Compound  Space group  Case  Functional  Remark  Result
Co1 P2 Rh4 Sr1  Immm  -  PBEsol  -  bulk modulus 178 GPa
(11-20) Ni3 Pd1 surface  R-3m  3.9 Å thick layer  PBEsol  -  work function 4.67 eV
Cu5 Pd1 Y6  Cmmm  Pt_Cu defect (site 2 of 3), 1/15 substitution  PBEsol  -  density of states within about 0.4 eV of the Fermi level 0.686 states/eV per atom
Al4P3As  Pmm2  Pb substituting for Al (next to 4 P), 1 in 16  MS1  -  net spin moment of the cell 0.996 μB; largest spin moment on one atom 0.120 μB
Ni4 Sb3 Sn1 Sr2  P-4m2  -  HSE06  -  density of states within about 0.4 eV of the Fermi level 0.427 states/eV per atom
(11-20) Ba1 Cu2 Mg1 surface  R-3m  9.0 Å thick layer  LDA  doubtful: it includes the strain energy of another functional's geometry  surface energy 0.80 J/m2
In5 La1 Rh6  Cmmm  -  MACE-MPA-0 (machine-learned potential)  -  lowest optical phonon at the zone centre (negative if imaginary) 74.39 cm⁻¹
Fe4Pd4Ni5  I4/m  (100) surface, 9.4 Å film  AM05  -  work function 4.30 eV